DFT results

- monoclinic (P21/c) ZrO2 with Be on 9.38% of the cation sites and compensating vacancies on 4.69% of the O sites, stress-free, one quasi-random Zr29Be3O61 cell: PBEsol (remark: not checked against measurements) direction-averaged optical permittivity 5.00
- (La, Ta) co-doped monoclinic ZrO2 (P21/c) with 12.5% La and 12.5% Ta on the cation sites, no applied stress, one SQS realization with cell contents Zr24La4Ta4O64: PBEsol (remark: not checked against measurements) direction-averaged optical permittivity 5.38
- charge-compensated Lu-doped tetragonal HfO2 (P42/nmc) with Lu on 6.25% of cation sites and vacancies on 1.56% of O sites, no applied stress, one SQS realization with cell contents Hf30Lu2O63: HSE06 (remark: not checked against measurements) direction-averaged optical permittivity 4.42
- tetragonal (P42/nmc) Hf0.5Zr0.5O2 with Ga on 6.25% of the cation sites and Ta on 6.25% of the cation sites, stress-free, one quasi-random Hf14Zr14Ga2Ta2O64 cell: HSE06 (remark: not checked against measurements; the tetragonal cell is distorted, and is tetragonal only on average; the cell is held, and may deform if free) direction-averaged optical permittivity 4.48
- charge-compensated Dy-doped tetragonal HfO2 (P42/nmc) with Dy on 6.25% of cation sites and vacancies on 1.56% of O sites, no applied stress, one SQS realization with cell contents Hf30Dy2O63: LDA (remark: not checked against measurements) direction-averaged optical permittivity 5.17
- polar orthorhombic HfO2 whose cation sites are 6.25% Al and 6.25% Y, with 3.12% of the O sites vacant to compensate, no applied stress, one SQS realization with cell contents Hf28Al2Y2O62: PBEsol (remark: not checked against measurements; the polar phase is strongly distorted) direction-averaged optical permittivity 4.95
- HfO2, tetragonal, S.G. P42/nmc, 37.5% of cation sites occupied by Sn, no applied stress, one SQS realization with cell contents Hf20Sn12O64: LDA (remark: not checked against measurements; the tetragonal cell is distorted, and is tetragonal only on average) direction-averaged optical permittivity 5.07
- tetragonal (P42/nmc) ZrO2 with Lu on 3.12% of the cation sites and Nb on 3.12% of the cation sites, stress-free, one quasi-random Zr30LuNbO64 cell: r²SCAN (remark: not checked against measurements) direction-averaged optical permittivity 5.08